With r²SCAN+rVV10, we obtain for the reaction Si-O + CH3OH → Si-OCH3 + H-O of one molecule with one Si-O bond in amorphous La2Si2O7 (at one 1.62 Å bond picked for a low transition state, with the attacked Si bonded to 4 O, and the leaving O to 1 Si and 2 La at angles of 85° and 125° to the bond, in the product) (remark: a learned potential made the glass; other bonds change too) a distance from the attacked Si to the leaving O of 3.05 Å, a distance from the attacked Si to the molecule's O of 1.68 Å, a distance from the molecule's O to the transferred H of 2.86 Å and a distance from the leaving O to the transferred H of 0.98 Å.
Calculations on the reaction Si-O + NH3 → Si-NH2 + H-O of one molecule with one Si-O bond in Y2Si2O7 (amorphous) (at one 1.65 Å bond picked for a low product, with the attacked Si bonded to 4 O, and the leaving O to 1 Si and 2 Y at angles of 92° and 122° to the bond, with the molecule beside it, before it reacts) with r²SCAN+rVV10 (remark: a learned potential made the glass; other bonds change too) yield a distance from the attacked Si to the leaving O of 1.66 Å, a distance from the attacked Si to the molecule's N of 3.33 Å, a distance from the molecule's N to the transferred H of 1.01 Å and a distance from the leaving O to the transferred H of 2.71 Å.
Calculations on the reaction Si-O + H2S → Si-SH + H-O of one molecule with one Si-O bond in Si27C18O45H54 model of porous organosilicate glass (SiCOH) with two methyls for every three silicon atoms (at one 1.63 Å bond picked for a low product, with the attacked Si bonded to 3 O and 1 C, and the leaving O to 2 Si at an angle of 151° to the bond, with the molecule beside it, before it reacts) with r²SCAN+rVV10 (remark: the glass is a bond-switching model) yield a distance from the attacked Si to the leaving O of 1.63 Å, a distance from the attacked Si to the molecule's S of 6.40 Å, a distance from the molecule's S to the transferred H of 1.34 Å and a distance from the leaving O to the transferred H of 6.19 Å.